First-principles data

[r2SCAN] Bi segregated at the Σ5 (210)[001] symmetric tilt grain boundary in fcc Cu, one impurity atom per 0.86 nm² (remark: this method missed its lab check): ΔE_seg for the most stable segregation site, bulk Cu substitutional reference (negative = attractive) = -1.33 eV